Calculated properties

| Compound | Symmetry | System | Functional | Result |
|---|---|---|---|---|
| tetragonal Pd₂LaSb₂ | P4/nmm | - | GGA-PBE | DOS near EF (about ±0.2 eV) 0.342 states/eV per atom |
| hexagonal Mn₂SbBi | P6̄m2 | (112̄0) slab, film thickness 4.2 Å | WC | DOS near EF (about ±0.2 eV) 0.640 states/eV per atom; spin polarization near EF 7.13 %; largest local magnetic moment (spin contribution) 3.719 Bohr magnetons |
| V2CSi | R-3m | (11-20) surface, 8.6 Å film | r²SCAN | DOS near EF (about ±0.2 eV) 0.664 states/eV per atom |
| tetragonal ordered Ta₀.₅Nb₀.₅C | P4/mmm | (110) slab, film thickness 4.5 Å | GGA-PBEsol | DOS near EF (about ±0.2 eV) 0.393 states/eV per atom |
| Mo | Im-3m | (110) surface, 19.8 Å film | LDA | DOS near EF (about ±0.2 eV) 0.763 states/eV per atom |
| B20 MnSi | P213 | (001) surface, 9.0 Å film | LDA | DOS near EF (about ±0.2 eV) 0.653 states/eV per atom; spin polarization near EF -31.10 %; largest local magnetic moment (spin contribution) 2.771 Bohr magnetons |
| monoclinic NiCoSi₂ | P2₁ | (001) slab, film thickness 4.5 Å | GGA-PBE | DOS near EF (about ±0.2 eV) 0.566 states/eV per atom |
| hexagonal Ru₃W | P6₃/mmc | (0001) slab, film thickness 6.5 Å | GGA-PBEsol | DOS near EF (about ±0.2 eV) 1.089 states/eV per atom |
| osbornite (titanium mononitride) | - | - | SCAN | DOS near EF (about ±0.2 eV) 0.409 states/eV per atom; mean Fermi velocity ⟨vF⟩ 7.323 10⁵ m/s |
| hexagonal indium(III) phosphide (InP) | P6₃/mmc | (101̄0) slab, film thickness 6.7 Å | GGA-PBE | DOS near EF (about ±0.2 eV) 0.463 states/eV per atom |
| MgZnO2 | - | (001) film, about 11 Å thick, with Mn for the outermost Zn | GGA-PBE | DOS near EF (about ±0.2 eV) 0.043 states/eV per atom; spin polarization near EF 60.31 %; largest local magnetic moment (spin contribution) 4.788 Bohr magnetons |
| hexagonal NbZrN₂ | P6̄m2 | - | LDA | DOS near EF (about ±0.2 eV) 0.389 states/eV per atom; mean Fermi velocity ⟨vF⟩ 4.203 10⁵ m/s |